DFT results

hexagonal molybdenum phosphide, (11-20) face, 9.6 Å film by PBEsol -> surface formation energy 2.7 J/m²
pyrite iridium(IV) sulfide, (001) face, 5.7 Å film by PBE (remark: doubtful: it includes the strain energy of another functional's geometry) -> surface formation energy 0.7 J/m²
FeCo2Pt in Pmmm, (110) surface, 4.2 Å film by r²SCAN (remark: doubtful: it includes the strain energy of another functional's geometry) -> surface formation energy 1.9 J/m²
HfSiO4 in Cmmm, (010) surface, 6.5 Å film by LDA -> surface formation energy 1.3 J/m²
delafossite CuInO2 in R-3m, (10-10) surface, 5.7 Å film by PBE -> surface formation energy 1.2 J/m²
ordered Al0.25Ga0.75As in Cm, (010) face, 9.9 Å film by PET-MAD-S 1.6 (machine-learned potential) -> surface formation energy 0.6 J/m²
rutile HfO2 in P42/mnm, (001) surface, 14.6 Å film by PBE -> surface formation energy 1.8 J/m²
CoAl3 in R-3m, (11-20) face, 4.2 Å film by PET-OMat-S (machine-learned potential) -> surface formation energy 1.4 J/m²
C11b niobium disilicide, (001) face, 4.1 Å film by PBE (remark: doubtful: it includes the strain energy of another functional's geometry) -> surface formation energy 1.9 J/m²
WRu in R-3m, (11-20) face, 5.5 Å film by r2SCAN+SOC (remark: doubtful: it includes the strain energy of another functional's geometry) -> surface formation energy 2.9 J/m²
LaCu2 in P6/mmm, (10-11) face, 10.5 Å film by AM05 (remark: doubtful: it includes the strain energy of another functional's geometry) -> surface formation energy 1.1 J/m²
low cristobalite (silicon dioxide), (001) face, 5.3 Å film by r²SCAN -> surface formation energy 2.2 J/m²; vs observed: SiO2 (phase not stated): mean surface energy = 0.287 J/m²
MnZn in Pm-3m, (110) face, 10.4 Å film by PBEsol -> surface formation energy 1.9 J/m²
PbBi in P4/mmm, (110) surface, 15.0 Å film by PBE -> surface formation energy 0.3 J/m²
Sc2GaN3 in Immm, (010) face, 6.8 Å film by PBEsol (remark: doubtful: it includes the strain energy of another functional's geometry) -> surface formation energy 1.2 J/m²
LiFeP in P4/nmm, (100) face, 3.7 Å film by WC (remark: doubtful: it includes the strain energy of another functional's geometry) -> surface formation energy 1.8 J/m²
body-centered cubic molybdenum, (001) face, 4.7 Å film by PBEsol -> surface formation energy 3.8 J/m²; vs observed: Mo (bcc, Im-3m): mean surface energy = 2.2 J/m²
MoAlSi in P3_212, (0001) face, 8.8 Å film by PET-MAD-S 1.6 (machine-learned potential) -> surface formation energy 2.3 J/m²
ordered Sc0.6Al0.4N in I4/mmm, (110) face, 6.5 Å film by SevenNet-0 (machine-learned potential) -> surface formation energy 0.9 J/m²
WRuO4 in Cmmm, (100) face, 6.8 Å film by PBE (remark: doubtful: it includes the strain energy of another functional's geometry) -> surface formation energy 1.1 J/m²
WMo in Cmmm, (010) surface, 11.1 Å film by PBE (remark: doubtful: it includes the strain energy of another functional's geometry) -> surface formation energy 3.1 J/m²
rock salt titanium mononitride, (001) face, 14.9 Å film by LDA (VWN) (remark: doubtful: it includes the strain energy of another functional's geometry) -> surface formation energy 1.8 J/m²
tetragonal silicon disulfide, (110) face, 9.7 Å film by r²SCAN -> surface formation energy 0.7 J/m²
ordered Mg0.75Zn0.25O in R-3m, (11-20) face, 4.5 Å film by PET-OMat-S (machine-learned potential) -> surface formation energy 2.0 J/m²